Simulation summary

* Gd2GaSbO7 [Imma, No. 74]: DFT-HSE06 computed electronic band gap 4.2 eV
* NbW2Mo8 [C2/m, No. 12], (40-1) face: DFT-r2SCAN γ_surf 3.3 J/m²
* HfNbInC [P63mc, No. 186]: DFT-r2SCAN incompressibility 157 GPa
* BaCdGa4O8 [Imm2, No. 44]: at 0 K, r²SCAN max. clamped EO coefficient r_ij 1.32 pm/V, maximum clamped n³r/ε (ε along the applied field) 0.84 pm/V, clamped n³r along the optimal direction 9.2 pm/V
* GaAl4Sb5 [Imm2, No. 44]: DFT-r2SCAN mass density 4.45 g/cc, E_compound − E_competing phases 1 meV atom⁻¹, E_coh 3.25 eV per atom
* FeAl2O4 [I41/amd]: r²SCAN+U site magnetic moment (max.) 3.31 μ_B, magnetization 0.00 T, ferromagnetic stabilization energy relative to the lowest competing magnetic order -15 meV per magnetic atom
* HgAu2SiSe3S [Cm]: r²SCAN+rVV10 heat of formation -0.2 eV per atom
* CaAl2O4 [Fd-3m]: DFT-HSE06 computed electronic band gap 6.0 eV
* Ni3PtAl4 [P4/mmm, No. 123]: DFT-r2SCAN r2SCAN plasma frequency 6.66 eV, line resistivity at 8 nm linewidth and 300 K (square cross-section, r2SCAN) 20.9 μΩ·cm, Ziman resistivity ρ_e-ph at T = 77 K 2.27 μΩ·cm, Drude relaxation time at 300 K (r2SCAN) 9.7 fs, r2SCAN relative temperature coefficient of the electron-phonon resistivity, d(ln ρ)/dT, at 300 K 0.352 % per K, r2SCAN electrical resistivity anisotropy ratio (max/min) 1.32
* GdHfB4 [P6/mmm, No. 191], (10-13) face: DFT-r2SCAN γ_surf 2.5 J/m²
* KSn4Se8 [R-3m, No. 166]: the Boltzmann equation for a metal (on r²SCAN's electron-phonon coupling, with PBEsol's spin-orbit correction) electron MFP at 300 K (r²SCAN, incl. SOC correction if any) 2.9 nm, phonon contribution to the electrical resistivity at 300 K at the r2SCAN level, with any spin-orbit coupling (SOC) correction included 189.27 μΩ·cm, r2SCAN resistivity of a square wire of width 8 nm at 300 K, including any spin-orbit correction 152.6 μΩ·cm, Drude relaxation time at 300 K (r2SCAN, with any spin-orbit correction) 5.8 fs, ratio of worst-direction to best-direction resistivity in r2SCAN, after any SOC correction 58.50, r2SCAN electron-phonon resistivity at 300 K in the lowest-resistivity direction, including any SOC correction 127.26 μΩ·cm
* NaTaN2 [R-3m, No. 166]: DFT-r2SCAN shear modulus 107 GPa, modulus of elasticity 258 GPa